Calculated properties

compound & symmetry & system & method & remark & vacuum work function [eV] \\
\hline
Ag2TeI4 & I4/m & (100) surface, 4.0 Å film & N12-SX & - & 5.72 \\
HfNb$_2$Si$_2$ (hafnium niobium silicide) & - & (100) surface slab, thickness ≈ 10 Å, indices referred to the ordered cell, Ta substituted for the outermost Nb & mBEEF & - & 4.34 \\
Ba-Pt-Zn compound BaPt$_2$Zn$_4$ & P4$_2$/mnm & (100)-oriented surface, thickness t = 7.9 Å & DFT (PBEsol) & - & 3.94 \\
Ti$_6$Bi$_2$N (titanium bismuth nitride) & - & (0001) surface slab, thickness ≈ 14 Å, indices referred to the ordered cell, Sc substituted for the outermost Bi & r2SCAN meta-GGA & doubtful: the cell isn't fully relaxed & 4.15 \\
Ru2ZnAl3 & P4/mmm & (110) surface, 8.8 Å film & DFT-LDA & - & 4.85 \\
Mg$_3$Y$_3$CuGe$_2$ (magnesium yttrium copper germanide) & P$\bar{6}$2m & (10$\bar{1}$0)-oriented surface, thickness t = 6.2 Å & DFT (PBEsol) & - & 3.14 \\
Ti$_2$C (titanium carbide) & Pnma & (100)-oriented surface, thickness t = 14.9 Å & r2SCAN+D3(BJ)-ATM & - & 2.58 \\
Ti2Sn & - & (10-10) film, about 8 Å thick, with Pb for the outermost Sn & WC & - & 4.18 \\
Ba-La-Zn compound BaLa$_2$Zn$_3$ & P4/mmm & (110)-oriented surface, thickness t = 8.0 Å & HSE06 hybrid DFT & - & 2.79 \\
VIr3 & Pm-3m & (311) surface, 3.4 Å film & HSE06 hybrid DFT & - & 4.62 \\
CrB-type LaGa & Cmcm & (100) surface, 8.9 Å film & MS-PBEl & - & 2.69 \\
As$_2$SeSiY$_4$(100) surface & I$\bar{4}$m2 & thickness t = 5.7 Å & DFT-LDA & - & 4.05 \\
Ba2InPbP & - & (010) film, about 10 Å thick (on the ordered crystal's own axes), with Ga for the outermost In & optPBE-vdW & - & 3.33 \\
Zn2InSb2 & P-3m1 & (11-20) surface, 8.6 Å film & DFT (PBEsol) & - & 4.65 \\
V-W compound VW & - & (001) surface slab, ~9 Å thick ({110} of the parent cubic lattice) & DFT (PBEsol) & - & 4.86 \\
HfB2 & - & (10-11) film, about 15 Å thick, with Ti for the outermost Hf & r2SCAN meta-GGA & - & 4.68 \\